First-principles data

When the reaction Ru(cyclo[CH2CHCHCHCHCH])* → Ru* + cyclo[CH2CHCHCHCHCH]* on Ru(0001) precovered with 9.8 O per nm² (1.02 nm² cell) is calculated with rev-vdW-DF2 (remark: the barrier may be too high, as the path starts above the reactants' lowest state; the layer rearranges into a higher form than its reference, and a lower one may exist; DFT didn't follow the whole path), the Ru-C distance in the transition state (breaking bond) is 2.08 Å, the magnitude of the transition state's imaginary frequency (rigid slab) is 120 cm-1, the net Bader charge on the adsorbate in the transition state is 0.61 e and the zero-point correction to the forward barrier is -0.05 eV.
When the splitting of RuCl2(CO)* into RuCl2* and CO* on the RuAl(100) surface with aluminum as the outermost layer is calculated with rev-vdW-DF2 (remark: the saddle has no imaginary mode on a rigid slab), the Ru-C distance in the transition state (breaking bond) is 3.99 Å, the net Bader charge on the adsorbate in the transition state is -2.61 e and the zero-point correction to the forward barrier is -0.03 eV.
When the reaction RuCl2(CO)2* → RuCl2(CO)* + CO* on Ru/Si-terminated CsCl-type RuSi(110) is calculated with rev-vdW-DF2 (remark: further bonds break past the saddle), the Ru-C distance in the transition state (breaking bond) is 2.99 Å, the magnitude of the transition state's imaginary frequency (rigid slab) is 40 cm-1, the net Bader charge on the adsorbate in the transition state is -1.35 e and the zero-point correction to the forward barrier is -0.02 eV.